W monomer at an A step (square microfacet) on Ag(111) by GGA-PBEsol (remark: the adatom is metastable, as it's lower once it enters or rearranges the surface) -> ΔE(terrace → step foot) -1.054 eV
Nb monomer at an A step (square microfacet) on Pt(111) by r2SCAN+rVV10 (remark: the adatom is metastable, as it's lower once it enters or rearranges the surface; the slab's magnetism may be an artefact) -> ΔE(terrace → step foot) -1.619 eV
isolated Zn adatom at a close-packed step edge of Au(100) by RPBE -> ΔE(terrace → step foot) -0.041 eV
isolated Sn adatom at a close-packed step edge of Ni(100) by RPBE -> ΔE(terrace → step foot) -0.309 eV
single Ir adatom at a triangular-microfacet step edge (B step) on the (111) face of Al by GGA-PBEsol (remark: the adatom is metastable, as it's lower once it enters or rearranges the surface) -> ΔE(terrace → step foot) -1.565 eV
a single Al adatom at a close-packed step of Ir(100) by GGA-PBEsol -> ΔE(terrace → step foot) -0.254 eV